Relaxed structures from a DFT study of interstitial Ni in Al7BN8 (Cm)

They can include metastable forms and reference structures, such as a clean host or a free molecule. Learned potentials proposed many of the starting structures, and made any amorphous part.

A periodic cell (Al42B6N48Ni, charge -3, net moment 1 μB), relaxed in HSE06 with forces of up to 0.11 eV/Å left:
97
Lattice="9.7657 0 0.0055 4.8829 -9.1373 0.0027 -0.0177 0 -10.5579" pbc="T T T"
Al 9.828 -6.088 -10.509
N 12.935 -6.077 -10.537
N 8.061 -3.007 -10.533
N 3.142 -0.05 -10.534
N 7.999 -6.096 -10.241
N 5.52 -7.676 -9.652
N 5.52 -4.575 -9.666
N 5.536 -1.547 -9.665
N 10.43 -1.522 -9.651
Al 7.409 -7.696 -9.594
N 10.441 -7.625 -9.64
Al 12.309 -7.581 -9.648
N 10.48 -4.577 -9.634
Al 2.597 -4.536 -9.62
Al 7.4 -4.496 -9.564
Al 2.563 -1.584 -9.614
Al 7.413 -1.521 -9.642
Al 9.85 -7.664 -7.873
Al 4.985 -7.624 -7.87
Al 4.939 -4.575 -7.886
Al 9.893 -4.572 -7.872
Al 4.937 -1.562 -7.891
Al 9.883 -1.559 -7.874
N 7.936 -7.777 -7.772
N 12.839 -7.54 -7.804
N 7.964 -4.388 -7.773
N 7.968 -1.636 -7.829
N 3.036 -1.295 -7.754
N 3.047 -4.852 -7.747
N 10.623 -6.143 -7.05
Al 2.565 -3.067 -7.096
B 7.374 -9.129 -6.985
B 12.258 -6.156 -7.015
N 5.582 -6.097 -7.03
Al 7.429 -6.073 -7.028
N 5.746 -3.061 -7.047
B 7.389 -3.073 -6.973
N 10.471 -3.065 -7.001
N 0.83 -0.015 -7.033
N 5.557 -0.042 -7.014
Al 7.398 -0.04 -6.999
N 7.858 -3.065 -5.478
N 12.777 -6.164 -5.423
N 8.108 -6.118 -5.351
N 2.975 -0.005 -5.415
Al 4.899 -6.131 -5.312
Al 9.952 -6.125 -5.298
Al 5.06 -3.064 -5.299
Al 9.736 -3.125 -5.287
N 3.177 -3.049 -5.332
Al 0.12 -0.067 -5.301
N 8.011 -0.052 -5.269
Al 4.873 -0.022 -5.298
N 5.452 -7.663 -4.416
N 10.4 -7.671 -4.376
Al 12.268 -7.69 -4.388
Al 7.356 -7.543 -4.406
Al 2.589 -4.564 -4.449
N 5.461 -4.612 -4.401
N 10.507 -4.597 -4.434
Al 2.5 -1.579 -4.42
Al 7.401 -1.569 -4.384
N 10.372 -1.606 -4.378
N 5.515 -1.518 -4.379
Al 7.36 -4.831 -4.193
N 8.273 -3.946 -2.851
Al 4.887 -7.742 -2.643
N 7.924 -7.744 -2.616
Al 9.823 -7.621 -2.6
Al 4.972 -4.602 -2.614
N 3.065 -4.468 -2.579
Al 10.008 -4.504 -2.648
N 3.074 -1.704 -2.58
Al 4.969 -1.551 -2.609
Al 9.809 -1.593 -2.603
N 12.771 -7.746 -2.538
B 7.065 -6.369 -2.517
N 7.898 -1.237 -2.514
B 12.23 -9.098 -1.771
N 5.587 -6.232 -1.834
B 2.524 -3.041 -1.771
N 5.707 -0.004 -1.753
N 10.45 -6.105 -1.738
Al 12.306 -6.089 -1.712
N 5.568 -3.065 -1.74
N 10.711 -3.03 -1.741
Al 7.397 -2.848 -1.714
N 0.661 -0.073 -1.749
Al 2.504 -0.119 -1.709
Ni 7.96 -5.143 -1.356
N 3.046 -3.054 -0.259
N 12.791 -9.119 -0.131
Al 5.087 -6.135 -0.023
Al 4.911 -3.062 0.001
Al 9.973 -3.068 -0.003
Al 0.041 -0.034 -0.02
Al 5.04 -0.006 0.001

A periodic cell (Al42B6N48Ni, charge -2, net moment 2 μB), relaxed in HSE06:
97
Lattice="9.7657 0 0.0055 4.8829 -9.1373 0.0027 -0.0177 0 -10.5579" pbc="T T T"
N 3.149 -0.002 -10.551
Al 9.894 -9.111 -10.542
Al 5.006 -6.127 -10.531
N 12.906 -6.101 -10.539
Al 7.394 -4.609 -9.771
Al 7.387 -1.458 -9.833
Al 2.557 -4.594 -9.662
N 10.466 -4.599 -9.683
Al 2.587 -1.519 -9.675
N 10.515 -1.517 -9.712
N 5.488 -7.671 -9.626
Al 7.378 -7.672 -9.639
N 10.386 -7.576 -9.633
Al 12.276 -7.587 -9.628
N 5.51 -4.566 -9.633
N 5.508 -1.536 -9.642
N 8.218 -1.028 -8.254
N 8.083 -4.853 -8.073
Ni 7.981 -2.934 -8.032
Al 4.931 -7.632 -7.85
Al 9.85 -7.619 -7.857
Al 9.916 -4.612 -7.91
Al 9.983 -1.449 -7.942
N 7.939 -7.826 -7.791
N 12.791 -7.397 -7.761
N 3.047 -4.673 -7.801
Al 4.969 -4.596 -7.835
Al 4.973 -1.523 -7.836
N 3.052 -1.424 -7.801
N 5.78 -9.116 -6.997
B 7.369 -9.134 -6.993
N 10.429 -9.132 -6.998
Al 12.279 -9.132 -7.009
Al 7.399 -6.173 -7.022
N 5.554 -6.115 -6.994
N 10.627 -6.101 -7.004
B 12.24 -6.099 -7
Al 2.49 -3.05 -6.964
N 10.393 -3.037 -6.99
N 5.533 -3.068 -6.856
B 6.993 -2.746 -6.473
N 12.753 -6.075 -5.396
N 2.996 -0.021 -5.4
N 12.916 -9.119 -5.269
Al 4.877 -6.104 -5.279
N 8.007 -6.114 -5.277
Al 9.888 -6.093 -5.269
Al 0.139 -0.007 -5.268
Al 4.883 -0.007 -5.283
N 3.053 -3.054 -5.21
N 7.776 -3.083 -5.196
Al 9.706 -3.048 -5.245
Al 4.889 -3.065 -5.127
N 5.503 -7.598 -4.362
Al 7.38 -7.611 -4.379
N 10.378 -7.64 -4.371
Al 12.261 -7.627 -4.391
N 10.36 -4.562 -4.363
N 10.371 -1.542 -4.362
Al 7.347 -4.677 -4.298
Al 2.463 -4.556 -4.335
N 5.465 -4.628 -4.327
Al 2.471 -1.551 -4.335
N 5.459 -1.489 -4.332
Al 7.348 -1.44 -4.336
Al 4.939 -7.665 -2.586
N 12.792 -7.675 -2.566
Al 9.822 -7.577 -2.591
Al 9.766 -4.494 -2.587
Al 9.764 -1.61 -2.59
N 7.911 -7.557 -2.549
N 7.853 -4.876 -2.49
Al 4.989 -4.59 -2.541
N 3.08 -4.438 -2.511
N 3.08 -1.67 -2.509
Al 4.99 -1.519 -2.547
N 7.849 -1.231 -2.516
B 12.222 -9.058 -1.762
Al 7.501 -3.049 -1.842
N 10.568 -9.087 -1.738
N 5.691 -6.154 -1.721
B 7.335 -6.173 -1.736
N 10.417 -6.053 -1.744
Al 12.26 -6.065 -1.706
B 2.523 -3.056 -1.719
N 5.624 -3.053 -1.733
N 10.72 -3.057 -1.723
N 0.648 -0.052 -1.745
Al 2.491 -0.043 -1.711
N 12.746 -9.055 -0.252
N 7.872 -6.169 -0.191
N 3.095 -3.063 -0.134
N 8.091 -3.047 -0.06
Al 9.783 -6.084 -0.018
Al 4.97 -3.057 -0.012
Al 9.984 -3.053 -0.004
Al 9.77 -0.035 -0.006

A periodic cell (Al42B6N48Ni, charge +4), relaxed in DD-RSH-CAM with forces of up to 0.16 eV/Å left:
97
Lattice="9.7657 0 0.0055 4.8829 -9.1373 0.0027 -0.0177 0 -10.5579" pbc="T T T"
Al 5.03 -6.093 -10.55
Al 9.863 -9.125 -10.519
Al 9.862 -3.06 -10.518
Al 4.841 -3.043 -10.54
N 7.991 -3.04 -10.519
N 3.109 -0.008 -10.523
Al 9.724 -0.005 -10.537
N 8.092 -6.093 -10.288
Al 2.541 -4.615 -9.65
Al 7.346 -7.694 -9.637
N 5.492 -7.64 -9.618
Al 12.307 -7.571 -9.645
N 10.396 -7.527 -9.616
N 10.395 -4.657 -9.614
N 5.492 -4.545 -9.618
Al 7.346 -4.493 -9.637
Al 7.327 -1.551 -9.634
Al 2.445 -1.498 -9.638
N 5.445 -1.536 -9.604
N 10.328 -1.511 -9.601
Ni 9.172 -6.092 -8.786
N 8.183 -7.425 -7.978
N 8.182 -4.76 -7.977
Al 4.975 -7.605 -7.836
N 12.807 -7.491 -7.778
N 3.04 -4.696 -7.784
Al 4.974 -4.581 -7.836
Al 4.921 -1.526 -7.842
Al 9.804 -1.523 -7.839
Al 10.024 -7.784 -7.749
Al 10.023 -4.4 -7.748
N 7.879 -1.646 -7.724
N 2.996 -1.402 -7.727
N 5.556 -6.093 -6.983
Al 7.377 -6.093 -6.957
N 10.601 -6.092 -7.048
B 12.263 -6.093 -6.988
N 5.728 -3.007 -6.958
N 0.845 -0.041 -6.96
Al 12.294 -9.11 -6.917
Al 2.529 -3.076 -6.922
N 10.465 -2.939 -6.91
N 5.581 -0.109 -6.914
B 7.189 -2.629 -6.753
B 2.305 -0.421 -6.756
N 12.715 -6.094 -5.411
N 7.82 -2.964 -5.406
N 2.938 -0.086 -5.408
Al 4.855 -6.093 -5.269
N 7.995 -6.093 -5.259
Al 9.863 -6.093 -5.266
N 12.89 -9.134 -5.209
N 3.124 -3.051 -5.214
Al 4.977 -3.045 -5.188
Al 9.739 -2.991 -5.232
Al 4.856 -0.058 -5.236
Al 0.095 -0.004 -5.19
N 10.343 -7.659 -4.407
N 5.48 -7.586 -4.358
Al 7.337 -7.609 -4.433
Al 12.234 -7.641 -4.357
N 5.48 -4.599 -4.358
Al 7.337 -4.578 -4.433
Al 2.47 -4.546 -4.363
N 10.343 -4.527 -4.406
Al 2.461 -1.614 -4.271
N 5.475 -1.509 -4.297
N 10.358 -1.539 -4.294
Al 7.344 -1.434 -4.268
Al 4.929 -7.662 -2.587
Al 9.832 -7.624 -2.642
N 7.882 -7.447 -2.571
N 7.882 -4.741 -2.57
Al 9.831 -4.561 -2.641
Al 4.93 -4.524 -2.587
N 12.793 -7.759 -2.517
N 3.029 -4.429 -2.522
N 3.016 -1.655 -2.466
Al 4.932 -1.538 -2.528
Al 9.816 -1.51 -2.525
N 7.901 -1.397 -2.463
B 7.214 -6.095 -2.208
N 10.475 -6.092 -1.884
N 5.754 -6.093 -1.792
N 5.525 -9.133 -1.684
Al 7.35 -9.135 -1.684
N 10.56 -9.113 -1.713
B 12.2 -9.132 -1.695
Al 12.313 -6.094 -1.745
B 2.435 -3.054 -1.701
N 5.525 -3.052 -1.683
Al 7.351 -3.053 -1.683
N 10.56 -3.07 -1.713
Al 9.927 -6.093 -0.236
N 2.955 -3.05 -0.095
N 7.838 0 -0.093
N 12.932 -6.093 -0.004

A periodic cell (Al42B6N48Ni, charge +4), relaxed in DD-RSH-CAM with forces of up to 0.13 eV/Å left:
97
Lattice="9.7657 0 0.0055 4.8829 -9.1373 0.0027 -0.0177 0 -10.5579" pbc="T T T"
Al 5.027 -6.093 -10.552
Al 9.87 -9.127 -10.522
Al 9.87 -3.058 -10.522
Al 4.839 -3.035 -10.544
N 7.994 -3.043 -10.517
N 3.112 -0.006 -10.52
Al 9.722 -0.014 -10.542
N 8.044 -6.093 -10.331
Al 2.543 -4.611 -9.655
Al 7.326 -7.699 -9.644
N 5.477 -7.645 -9.62
Al 12.309 -7.575 -9.649
N 10.412 -7.546 -9.624
N 10.411 -4.638 -9.622
N 5.477 -4.54 -9.62
Al 7.326 -4.487 -9.644
Al 7.331 -1.551 -9.636
Al 2.449 -1.499 -9.639
N 5.45 -1.537 -9.602
N 10.333 -1.51 -9.599
Ni 9.205 -6.092 -8.773
N 8.142 -7.465 -7.952
N 8.14 -4.72 -7.951
Al 10.049 -7.792 -7.755
Al 4.967 -7.606 -7.835
N 12.802 -7.496 -7.774
N 3.036 -4.691 -7.779
Al 4.967 -4.581 -7.835
Al 10.048 -4.392 -7.754
Al 4.922 -1.529 -7.841
Al 9.804 -1.519 -7.838
N 7.878 -1.654 -7.723
N 2.997 -1.395 -7.725
N 5.544 -6.093 -6.984
N 10.605 -6.092 -7.046
B 12.255 -6.092 -6.979
N 5.728 -3.009 -6.957
N 0.846 -0.04 -6.958
Al 12.3 -9.116 -6.914
Al 7.359 -6.093 -6.944
Al 2.534 -3.069 -6.919
N 10.467 -2.933 -6.908
N 5.584 -0.115 -6.913
B 7.19 -2.636 -6.754
B 2.307 -0.414 -6.756
N 12.718 -6.093 -5.406
N 7.822 -2.967 -5.406
N 2.939 -0.083 -5.408
Al 4.853 -6.093 -5.268
N 7.998 -6.093 -5.258
Al 9.869 -6.093 -5.269
N 12.891 -9.134 -5.206
N 3.126 -3.052 -5.211
Al 4.979 -3.044 -5.188
Al 9.74 -2.988 -5.233
Al 4.857 -0.06 -5.237
Al 0.096 -0.005 -5.191
N 10.34 -7.66 -4.406
N 5.479 -7.587 -4.357
Al 7.336 -7.607 -4.432
Al 12.232 -7.641 -4.357
N 5.478 -4.599 -4.357
Al 7.335 -4.579 -4.432
Al 2.466 -4.545 -4.362
N 10.34 -4.525 -4.406
Al 2.459 -1.614 -4.274
N 5.475 -1.51 -4.295
N 10.357 -1.538 -4.291
Al 7.343 -1.436 -4.271
Al 4.931 -7.663 -2.585
Al 9.832 -7.623 -2.64
N 7.882 -7.445 -2.571
N 7.881 -4.742 -2.57
Al 9.831 -4.562 -2.64
Al 4.932 -4.524 -2.586
N 12.794 -7.76 -2.519
N 3.03 -4.427 -2.524
N 3.018 -1.652 -2.472
Al 4.934 -1.537 -2.524
Al 9.817 -1.511 -2.521
N 7.902 -1.399 -2.469
B 7.216 -6.095 -2.202
N 10.475 -6.092 -1.883
N 5.753 -6.093 -1.794
N 5.531 -9.133 -1.684
Al 7.356 -9.135 -1.683
N 10.566 -9.114 -1.717
B 12.205 -9.135 -1.697
Al 12.316 -6.093 -1.748
B 2.44 -3.051 -1.703
N 5.532 -3.052 -1.685
Al 7.357 -3.052 -1.683
N 10.566 -3.069 -1.717
Al 9.943 -6.093 -0.231
N 2.96 -3.047 -0.099
N 7.842 -0.003 -0.097
N 12.931 -6.093 -0.008

A periodic cell (Al42B6N48Ni, charge +3, net moment 1 μB), relaxed in DD-RSH-CAM with forces of up to 0.10 eV/Å left:
97
Lattice="9.7657 0 0.0055 4.8829 -9.1373 0.0027 -0.0177 0 -10.5579" pbc="T T T"
Al 4.993 -0.029 -10.551
N 12.893 -6.115 -10.544
N 7.986 -3.077 -10.468
Al 9.87 -3.069 -10.526
Al 7.357 -7.733 -9.699
Al 12.247 -7.596 -9.663
Al 2.468 -4.627 -9.7
N 5.475 -4.567 -9.654
Al 7.341 -4.64 -9.743
N 10.369 -4.632 -9.67
Al 2.455 -1.533 -9.67
N 5.484 -7.66 -9.639
N 10.37 -7.621 -9.646
N 5.462 -1.577 -9.631
Al 7.33 -1.562 -9.642
N 10.336 -1.52 -9.624
N 8.041 -5.026 -8.004
Al 4.85 -4.635 -7.953
N 7.957 -7.997 -7.87
Al 9.873 -7.689 -7.885
Al 4.938 -7.634 -7.882
Al 9.928 -4.658 -7.892
Al 4.881 -1.479 -7.891
Al 9.84 -1.548 -7.851
N 12.81 -7.461 -7.789
N 2.997 -4.719 -7.811
N 2.989 -1.474 -7.796
N 7.884 -1.575 -7.746
Al 7.412 -6.548 -7.025
N 10.603 -6.157 -7.008
N 5.584 -6.071 -6.988
B 12.216 -6.126 -6.995
Al 2.446 -3.092 -6.984
N 10.359 -3.102 -7.017
N 5.742 -2.962 -6.972
B 2.446 -0.117 -7.025
N 0.806 -0.018 -7.015
N 5.539 -0.033 -6.981
Al 12.246 -9.031 -6.935
B 7.209 -2.454 -6.788
Ni 6.795 -4.529 -6.288
N 7.836 -2.954 -5.461
N 12.722 -6.096 -5.396
N 2.962 -0.022 -5.411
Al 4.826 -6.135 -5.256
N 7.961 -6.067 -5.302
Al 9.898 -6.103 -5.266
N 3.084 -3.068 -5.258
Al 9.762 -3.034 -5.288
Al 0.111 -0.012 -5.252
Al 4.856 -0.002 -5.27
N 12.879 -9.127 -5.225
Al 4.917 -2.992 -5.183
N 5.482 -7.598 -4.36
N 10.344 -7.638 -4.359
Al 2.44 -4.552 -4.362
N 5.572 -4.585 -4.429
N 10.3 -4.546 -4.355
Al 2.46 -1.569 -4.358
N 10.351 -1.557 -4.355
Al 7.352 -7.624 -4.345
Al 12.229 -7.646 -4.333
N 5.474 -1.485 -4.329
Al 7.343 -1.426 -4.275
Al 7.442 -4.694 -4.11
Al 4.943 -7.656 -2.573
Al 9.839 -7.622 -2.572
Al 4.947 -4.576 -2.58
N 3.041 -4.482 -2.556
Al 4.936 -1.545 -2.551
Al 9.839 -1.529 -2.564
N 12.795 -7.777 -2.507
N 7.916 -7.503 -2.53
Al 9.882 -4.591 -2.534
N 3.022 -1.684 -2.528
N 7.922 -1.42 -2.484
N 7.965 -4.714 -2.397
N 5.715 -6.11 -1.755
B 7.339 -6.164 -1.69
N 10.443 -6.12 -1.721
Al 12.274 -6.124 -1.709
N 5.546 -3.071 -1.726
N 10.598 -3.053 -1.722
B 2.447 -3.034 -1.715
N 0.658 -0.017 -1.716
Al 2.491 -0.034 -1.718
N 5.709 -0.018 -1.734
B 7.329 -0.007 -1.7
Al 7.381 -3.04 -1.646
N 7.864 -6.181 -0.156
N 2.974 -3.073 -0.144
N 7.853 -0.024 -0.11
Al 5.007 -6.129 -0.004
Al 9.772 -6.136 -0.02
Al 4.866 -3.062 -0.019
N 3.138 -0.065 -0.008
Al 9.75 -0.027 -0.003

A periodic cell (Al42B6N48Ni, charge +1, net moment 1 μB), relaxed in DD-RSH-CAM with forces of up to 0.16 eV/Å left:
97
Lattice="9.7657 0 0.0055 4.8829 -9.1373 0.0027 -0.0177 0 -10.5579" pbc="T T T"
N 3.159 -0.012 -10.55
Al 9.902 -9.13 -10.529
Al 5.019 -6.12 -10.532
N 12.925 -6.101 -10.545
Al 4.914 -3.056 -10.543
N 8.026 -3.056 -10.48
Al 9.938 -3.057 -10.547
Al 7.385 -4.685 -9.766
Al 7.385 -1.428 -9.765
Al 2.549 -4.597 -9.691
N 10.464 -4.616 -9.709
Al 2.549 -1.515 -9.691
N 10.463 -1.497 -9.709
N 5.508 -7.655 -9.619
Al 7.393 -7.686 -9.638
N 10.391 -7.594 -9.616
Al 12.275 -7.563 -9.635
N 5.51 -4.562 -9.609
N 5.51 -1.55 -9.609
N 8.132 -4.951 -8.087
N 8.133 -1.162 -8.086
Al 9.993 -4.742 -7.945
Ni 8.161 -3.057 -7.887
Al 9.995 -1.371 -7.944
N 7.939 -7.85 -7.775
Al 9.846 -7.66 -7.843
Al 4.963 -7.59 -7.846
N 12.821 -7.401 -7.773
N 3.02 -4.667 -7.806
Al 4.931 -4.614 -7.84
Al 4.932 -1.498 -7.84
N 3.021 -1.448 -7.808
N 10.275 -3.057 -7.067
N 5.767 -9.093 -6.981
B 7.363 -9.123 -6.973
Al 12.288 -9.036 -6.996
Al 7.405 -6.213 -6.998
N 10.65 -6.157 -6.978
N 5.563 -6.087 -6.976
B 12.246 -6.124 -6.972
Al 2.432 -3.057 -6.995
N 5.564 -0.025 -6.976
N 5.603 -3.055 -6.834
B 6.975 -3.056 -6.411
N 12.756 -6.09 -5.389
N 2.991 -0.023 -5.395
Al 4.879 -6.103 -5.264
N 7.999 -6.098 -5.253
Al 9.881 -6.112 -5.252
Al 9.738 -3.057 -5.274
Al 0.115 -0.001 -5.258
Al 4.88 -0.009 -5.264
N 7.999 -0.014 -5.253
N 3.019 -3.056 -5.247
N 7.763 -3.056 -5.206
Al 4.851 -3.056 -5.102
N 5.5 -7.6 -4.359
Al 7.378 -7.61 -4.372
N 10.382 -7.649 -4.356
Al 12.261 -7.64 -4.369
Al 2.454 -4.562 -4.353
N 10.34 -4.554 -4.368
Al 2.453 -1.551 -4.354
N 10.34 -1.559 -4.368
Al 7.329 -4.688 -4.258
N 5.457 -4.611 -4.312
N 5.457 -1.502 -4.311
Al 7.329 -1.425 -4.258
Al 4.962 -7.633 -2.585
Al 9.845 -7.617 -2.582
Al 9.847 -4.597 -2.572
Al 9.847 -1.516 -2.572
N 12.81 -7.74 -2.542
N 7.928 -7.511 -2.546
N 7.93 -4.725 -2.479
Al 4.946 -4.578 -2.532
N 3.033 -4.443 -2.521
N 3.033 -1.668 -2.522
Al 4.946 -1.535 -2.532
N 7.931 -1.388 -2.479
N 10.602 -3.056 -1.75
N 10.605 -9.135 -1.724
B 12.245 -9.096 -1.717
B 7.363 -6.153 -1.721
N 5.722 -6.114 -1.728
N 10.447 -6.111 -1.734
Al 12.28 -6.103 -1.703
B 2.473 -3.056 -1.732
N 5.569 -3.056 -1.701
Al 7.406 -3.056 -1.682
N 0.681 -0.001 -1.739
Al 2.514 -0.009 -1.708
N 12.774 -9.075 -0.201
N 7.891 -6.176 -0.204
N 3.044 -3.056 -0.152
Al 4.915 -9.133 -0.023
Al 9.798 -6.116 -0.021

A periodic cell (Al42B6N48Ni, charge -3, net moment 1 μB), relaxed in DD-RSH-CAM with forces of up to 0.16 eV/Å left:
97
Lattice="9.7657 0 0.0055 4.8829 -9.1373 0.0027 -0.0177 0 -10.5579" pbc="T T T"
Al 9.845 -6.098 -10.479
N 12.919 -6.083 -10.536
N 3.14 -0.044 -10.536
N 8.033 -6.089 -10.182
N 5.524 -7.675 -9.653
N 5.519 -4.583 -9.67
N 5.54 -1.555 -9.672
Al 7.418 -1.535 -9.657
N 10.43 -1.522 -9.651
Al 7.414 -7.691 -9.586
N 10.449 -7.64 -9.634
Al 12.312 -7.592 -9.645
N 10.484 -4.57 -9.631
Al 2.597 -4.536 -9.619
Al 2.564 -1.581 -9.616
Al 7.397 -4.508 -9.538
Al 9.851 -7.667 -7.87
Al 4.989 -7.627 -7.869
Al 4.939 -4.58 -7.886
Al 9.893 -4.568 -7.871
Al 4.944 -1.563 -7.894
Al 9.881 -1.558 -7.876
N 7.937 -7.783 -7.762
N 12.843 -7.541 -7.804
N 7.963 -4.387 -7.758
N 7.969 -1.63 -7.849
N 3.041 -1.3 -7.756
N 3.049 -4.852 -7.746
Al 2.563 -3.067 -7.09
B 12.261 -6.152 -7.016
N 5.584 -6.099 -7.029
Al 7.429 -6.078 -7.013
N 10.619 -6.141 -7.049
N 5.74 -3.065 -7.047
B 7.387 -3.078 -6.97
N 10.471 -3.063 -7.002
N 0.83 -0.018 -7.033
B 2.5 0 -6.988
N 5.56 -0.044 -7.015
Al 7.401 -0.042 -7.006
N 7.859 -3.045 -5.494
N 12.783 -6.165 -5.423
N 2.979 -0.017 -5.419
Al 4.903 -6.132 -5.312
N 8.097 -6.119 -5.327
Al 9.944 -6.127 -5.297
N 3.183 -3.052 -5.33
Al 5.067 -3.068 -5.295
Al 9.732 -3.12 -5.285
Al 0.116 -0.067 -5.303
Al 4.877 -0.025 -5.299
N 8.008 -0.046 -5.275
Al 2.592 -4.568 -4.456
N 10.515 -4.598 -4.451
N 5.448 -7.666 -4.416
N 10.393 -7.669 -4.375
Al 12.26 -7.688 -4.392
Al 7.35 -7.567 -4.41
N 5.473 -4.615 -4.395
Al 2.5 -1.585 -4.419
Al 7.401 -1.563 -4.392
N 10.375 -1.602 -4.382
N 5.515 -1.52 -4.379
Al 7.374 -4.828 -4.157
N 8.327 -3.86 -2.895
Al 10.033 -4.477 -2.672
N 7.91 -7.757 -2.627
Al 4.872 -7.749 -2.642
Al 9.807 -7.613 -2.6
Al 4.963 -4.612 -2.615
N 3.056 -4.473 -2.58
N 3.078 -1.708 -2.577
Al 4.97 -1.554 -2.61
Al 9.799 -1.602 -2.611
N 12.752 -7.739 -2.541
B 7.04 -6.378 -2.514
N 7.889 -1.216 -2.518
N 10.579 -9.135 -1.752
B 12.219 -9.088 -1.782
N 5.551 -6.244 -1.83
B 2.527 -3.035 -1.764
N 0.652 -0.081 -1.753
N 10.417 -6.084 -1.731
Al 12.287 -6.087 -1.71
N 5.575 -3.075 -1.747
N 10.718 -3.022 -1.734
Al 7.399 -2.829 -1.742
Al 2.495 -0.123 -1.713
Ni 8.003 -5.103 -1.345
N 3.054 -3.054 -0.258
N 12.794 -9.125 -0.129
Al 5.067 -6.142 -0.023
Al 4.916 -3.068 -0.006
Al 9.979 -3.065 -0.001
N 8.074 -3.042 0.001
Al 0.043 -0.034 -0.023
Al 5.039 -0.011 0

A periodic cell (Al42B6N48Ni, charge -4), relaxed in DD-RSH-CAM with forces of up to 0.14 eV/Å left:
97
Lattice="9.7657 0 0.0055 4.8829 -9.1373 0.0027 -0.0177 0 -10.5579" pbc="T T T"
Al 9.877 -9.107 -10.527
Al 4.994 -6.122 -10.53
N 12.9 -6.035 -10.512
Al 4.888 -3.045 -10.528
N 3.135 -0.056 -10.516
Al 7.4 -4.635 -9.809
Al 7.4 -1.456 -9.81
N 5.534 -4.584 -9.658
N 10.501 -4.58 -9.695
N 5.535 -1.507 -9.659
N 10.503 -1.512 -9.694
N 5.494 -7.661 -9.616
Al 7.385 -7.703 -9.616
N 10.377 -7.567 -9.614
Al 12.268 -7.525 -9.612
Al 2.621 -4.437 -9.6
Al 2.622 -1.655 -9.599
N 8.159 -4.92 -8.131
Ni 8.057 -3.046 -8.131
N 8.157 -1.174 -8.13
Al 10.001 -4.664 -7.917
Al 4.851 -4.529 -7.895
Al 4.852 -1.563 -7.895
Al 10.001 -1.427 -7.917
N 7.921 -7.769 -7.758
Al 9.829 -7.656 -7.836
Al 4.947 -7.573 -7.839
N 12.806 -7.461 -7.754
N 2.972 -4.879 -7.68
N 2.974 -1.213 -7.678
Al 2.553 -3.046 -7.14
N 5.73 -9.056 -6.973
B 7.364 -9.073 -6.96
Al 12.281 -9.105 -7.004
N 10.613 -6.172 -6.97
B 12.247 -6.158 -6.957
Al 7.398 -6.125 -7.008
N 5.547 -6.037 -7.003
N 10.413 -3.046 -7.033
N 5.547 -0.053 -7.002
N 5.564 -3.046 -6.863
B 7.008 -3.046 -6.666
N 7.884 -9.095 -5.352
N 7.758 -3.045 -5.435
Al 4.983 -9.124 -5.258
Al 4.896 -6.072 -5.269
Al 9.866 -6.105 -5.255
N 12.767 -6.135 -5.349
N 3.067 -3.047 -5.291
Al 9.715 -3.046 -5.289
Al 4.895 -0.02 -5.268
N 7.986 -6.054 -5.241
N 7.987 -0.037 -5.24
Al 4.904 -3.046 -5.131
N 5.489 -7.585 -4.352
Al 2.469 -4.556 -4.402
N 10.361 -4.563 -4.397
Al 2.469 -1.538 -4.402
N 10.361 -1.529 -4.398
Al 12.255 -7.659 -4.34
Al 7.373 -7.571 -4.343
N 10.371 -7.644 -4.35
N 5.497 -4.592 -4.319
N 5.497 -1.5 -4.317
Al 7.403 -4.534 -4.231
Al 7.403 -1.557 -4.23
Al 4.934 -7.659 -2.572
Al 9.817 -7.57 -2.57
Al 9.727 -4.485 -2.62
N 3.077 -4.446 -2.595
N 3.075 -1.649 -2.594
Al 9.728 -1.608 -2.619
N 7.908 -7.585 -2.518
N 12.789 -7.645 -2.514
Al 4.995 -4.576 -2.538
Al 4.994 -1.515 -2.537
N 7.849 -4.962 -2.424
N 7.85 -1.131 -2.421
Al 7.504 -3.046 -1.896
B 2.518 -3.046 -1.805
N 10.679 -3.047 -1.782
N 0.652 -0.054 -1.751
N 10.56 -9.063 -1.708
B 12.239 -9.009 -1.703
N 5.679 -6.165 -1.71
B 7.355 -6.221 -1.707
N 10.417 -6.037 -1.745
Al 12.26 -6.008 -1.694
N 5.615 -3.046 -1.711
Al 2.495 -0.084 -1.699
N 3.052 -3.046 -0.364
N 12.773 -9.014 -0.171
N 7.889 -6.214 -0.173
N 8.113 -3.046 -0.073
Al 9.802 -6.066 -0.009
Al 10.014 -3.045 -0.029
Al 0.038 -0.025 -0.014
